Calculated properties

Crystal	Space group	System	Method	Computed smallest direct gap [eV]	lab value
Al<sub>3</sub>GaAs<sub>4</sub>	P-43m	biaxially strained by +1.5% in the (111) plane	hybrid DFT (HSE06)	1.739	unstrained Ga0.25Al0.75As (alloy, F-43m): smallest direct gap = 2.42 eV (300 K, Schottky barrier photoresponse)
ScCu3Se3	R-3	at 5 GPa	HSEsol	1.794	-
cubic LaAlO<sub>3</sub>	-	-	WC	3.532	LaAlO3 (perovskite, R-3c): band gap = 5.6 eV
InGaZnO<sub>4</sub>	R3m	-	WC	1.022	InGaZnO4 (R-3m): band gap = 3.5 eV (single crystal)
CaV<sub>2</sub>O<sub>6</sub>	C2/m	-	HSEsol	4.372	-
MoSSe	P6<sub>3</sub>mc	-	hybrid DFT (HSE06)	2.139	-
zinc-blende CdTe	F-43m	+1% uniaxial strain along [111]	r²SCAN+SOC	0.866	unstrained CdTe (sphalerite, F-43m): band gap = 1.5 eV (at Γ)
Ba<sub>2</sub>ZrTiO<sub>6</sub>	Fm-3m	-	DFT-PBE	2.262	-